Computed values

| Formula | Symmetry | Case | Functional | Surface energy [J/m²] |
|---|---|---|---|---|
| RuCoNi2 | R-3m | (11-20) surface, 3.8 Å film | PET-OMat-S (machine-learned potential) | 2.4 |